We ran hybrid DFT (HSE06) on the P–P complex (PGe–PGe) in Ge (most stable geometry for each charge state) (remark: the pair may not be bound; a charge isn't stable at this strain) and found that its strain-induced change in formation energy of the defect in charge state +2 with the Fermi level at the valence band maximum, most favourable orientation, (001) biaxial strain of +2% is 411 meV. We ran detailed balance with unit sticking on r2SCAN+rVV10//rev-vdW-DF2 on Rh(211) with adsorbed O$_3$ (remark: the same calculation in rev-vdW-DF2 missed its lab check on binding energies; some starts fell apart, so it may be short-lived; the slab's lower magnetic state isn't used) and found that its log10(k$_d$/s⁻¹) for desorption at 200 °C is -19.6, its log10(k$_d$/s⁻¹) for desorption at 300 °C is -13.5 and its log10(k$_d$/s⁻¹) for desorption at 400 °C is -9.2. When the reaction Si-N + HBr → Si-Br + H-N of one molecule with one Si-N bond in a-SiCN:H with 39 at.% H (modeled as Si$_{36}$N$_{22}$C$_{28}$H$_{54}$) (one representative scissile bond of 1.77 Å making angles of 113° and 119° at N, first shells: 1 N and 3 C around the attacked Si, 3 Si around the leaving N) is calculated with PBE0-D3(BJ) on r2SCAN+rVV10 geometries (remark: the glass is a bond-switching model; the highest of 2 saddles), the computed supercell bandgap at the Γ point in the transition state is 4.44 eV. We ran ωB97M-V//r2SCAN+rVV10 on dicobalt hexacarbonyl tert-butylacetylene adsorbed on bare monoclinic ZrO2(-111) (coverage 0.75 per nm², reacted: 2 of its O on 1 Zr, 1 of its Co on 1 O, rearranged, and in the adsorbate 1 Co-C bond opened and 1 C-C and 1 Co-C bonds formed) (remark: not checked against measurements; other products may be lower) and found that its E$_{ads}$ for reactive adsorption from the gas phase (negative if exothermic) is -2.05 eV.